{"formula": "antipolar Pbca-HfO2 with 3.12% of the host cations replaced by silicon and 3.12% by cerium", "case": "stress-free, one quasi-random Hf30SiCeO64 cell", "xc": "PBEsol", "remark": "not checked against measurements", "energy difference from the polar Pca2_1 phase, E − E(Pca2_1) [meV per formula unit]": -0.4}
{"formula": "antipolar orthorhombic (Pbca) ZrO2 with La on 9.38% of the cation sites and V on 9.38% of the cation sites", "case": "stress-free, one quasi-random Zr26La3V3O64 cell", "xc": "r2SCAN", "remark": "not checked against measurements; the polar phase is strongly distorted", "energy difference from the polar Pca2_1 phase, E − E(Pca2_1) [meV per formula unit]": 44.0}